HSE predicts that AlH5C6OCl2 [P-1] has a calculated band gap of 4.71 eV. r²SCAN predicts that SrPt2In2 [I4/mmm] has an absorption of a small sphere in water (400 to 700 nm) of 26 μm²/μm³ and an absorption of a small sphere in water (700 to 1350 nm) of 6.1 μm²/μm³. r²SCAN predicts that Dy3SnC [Pm-3m] has a band centre from the Fermi level (filled shells, C 2p) of -2.55 eV. r²SCAN predicts that Sr4ZnIn [P4/mmm, no. 123] has a mean Bader charge (Sr) of 1.01 e, a mean Bader charge (Zn) of -2.11 e and a mean Bader charge (In) of -1.95 e. r²SCAN predicts that Zr3Zn2In [P4/mmm, no. 123] has a volume of 19.5 Å³/atom. r2SCAN+rVV10 gives Ag2InBi2 [P21/m] a width of hyperbolic range of 0.00 eV and a mean interband ε2 from 800 to 2500 nm of 71. r²SCAN predicts that Tl2Ag5F12 [P-1] has an electron mass (at 25° from [110]) of 0.46 m_e, an electron mass (at 17° from a) of 0.62 m_e and an electron mass (at 15° from the normal to the ab plane) of 0.83 m_e. r²SCAN gives Ba2MgZn3Ge4 [P-4m2] (remark: metallic, and in good metals electrons carry most of the heat) a bulk over shear modulus of 1.45, a longitudinal sound speed of 4.35 km/s, a transverse sound speed of 2.60 km/s, a mean sound speed of 2.88 km/s, a Debye temperature of 305 K and a minimum lattice thermal conductivity of 0.67 W/(m K).